Computed values

- Bi3FeMn2O9 (C2/m): r2SCAN magnetization M 0.87 μB per atom
- O3PbRu (Pm-3m): PBEsol magnetization M 0.25 μB per atom
- Al3Co (R-3m): PBE magnetization M 0.14 μB per atom
- CaCrMoO6 (P312), keeping the CaTiMoO6 lattice: PBEsol magnetization M 0.22 μB per atom
- FeNi (Fmmm), +2% uniaxial strain parallel to [100]: optB86b-vdW magnetization M 1.56 μB per atom [observed: unstrained Fe0.5Ni0.5 (alloy, Fm-3m): saturation moment per atom 1.56 μB (single crystal, 300 K, disordered, volume magnetization)]
- B2CoFe (Pmn2_1): LAK magnetization M 0.69 μB per atom
- CoGe2VZn (Pmma): PBE magnetization M 0.00 μB per atom
- Ti3Ag (Pm-3m), +1% biaxial strain in the (001) plane: PBE (remark: doubtful) magnetization M 0.24 μB per atom
- Ba2O6RuTa (P4/mmm), -3% strain along the [100] axis, no transverse cell relaxation: PBEsol magnetization M 0.04 μB per atom
- F11FeNaSn2 (C2/m): r2SCAN magnetization M 0.27 μB per atom
- FePtNi4 (P3m1), -1% biaxial strain in the (0001) plane: PBEsol magnetization M 0.87 μB per atom
- CdF7FeLi2 (Ima2): PBE+U magnetization M 0.00 μB per atom
- CdNdPd (P-62m): r2SCAN magnetization M 1.23 μB per atom
- Ge3Mn5 (P6_3/mcm): PBE magnetization M 1.65 μB per atom [observed: saturation moment per atom 1.56 μB (hexagonal Mn5Si3 (D8_8) type, earlier measurement)]
- Mg2Co3O5 (I-4m2): vdW-DF-cx magnetization M 0.75 μB per atom
- vanadium disulfide, nanosheet, under an in-plane biaxial strain of -2.4%: HSE06 (remark: doubtful) magnetization M 0.25 μB per atom
- Fe2PdPt (P4/mmm), ↑↓↑↓ spin stacking of (100) planes: PBEsol magnetization M 0.00 μB per atom
- MoNbO8V2 (Cmmm), (100)-plane biaxial strain: -2%: PBE magnetization M 0.31 μB per atom
- manganese ditelluride (Pa-3): r2SCAN magnetization M 1.66 μB per atom
- DyLiPd4 (F-43m), (001)-plane biaxial strain: -1.5%: PBEsol (remark: doubtful: the cells may be in different spin or electronic states, so their differences needn't come from the stated change) magnetization M 0.79 μB per atom
- Ag2NiO2 (R-3m): PBE magnetization M 0.13 μB per atom
- Ba2HfO6Ru (P4/mmm), (001)-plane biaxial strain: +0.8%: HSE03 (remark: not the ground state; doubtful: the k-mesh, or the interpolation on it, may be too coarse) magnetization M 0.21 μB per atom
- La4LiO8V (Cmmm): PBE+U magnetization M 0.00 μB per atom
- As8Fe2MnPd (P2/m): PBE magnetization M 0.14 μB per atom
- Cl2NiO8, nanosheet: HSEsol magnetization M 0.18 μB per atom
- La4CoIn (F-43m): PBE magnetization M 0.00 μB per atom
- Bi2FeI2Os (P2/m), (100)-plane biaxial strain: +3%: PBEsol (remark: doubtful) magnetization M 0.20 μB per atom
- CrMoN2 (P3m1), on the lattice of WMoN2: PBEsol magnetization M 0.46 μB per atom
- Hf3S10V2 (P-3m1): PBE+D3(BJ) (remark: doubtful) magnetization M 0.14 μB per atom
- AgCo4Cu3 (I4/mmm), +2.4% uniaxial strain parallel to [001]: revPBE magnetization M 0.88 μB per atom
- GdCo5 (P6/mmm), -1.5% uniaxial strain along [0001]: WC magnetization M 2.34 μB per atom [observed: unstrained GdCo5 (hexagonal, P6/mmm): saturation moment per atom 0.2 μB (0 K)]
- MoS3SeV (P3m1), -0.75% uniaxial strain parallel to [1-100]: vdW-DF2 magnetization M 0.14 μB per atom